Computed values

formula  symmetry  theory  remark  result
InGaAl2Sb4  #8  GAM  -  harmonic mean of the directional hole effective masses 0.093 m_e
K3Ag3Sb2  #166  PBEsol  doubtful  harmonic mean of the directional hole effective masses 0.534 m_e
CsH2As  #5  PBEsol  -  harmonic mean of the directional hole effective masses 0.497 m_e; GH 8.38 GPa; Young's modulus (Voigt–Reuss–Hill average) 20.62 GPa; νH 0.230; vL (polycrystal) 2.465 km s⁻¹
Y2In2GaN5  R-3m  LDA (VWN)  -  harmonic mean of the directional hole effective masses 0.660 m_e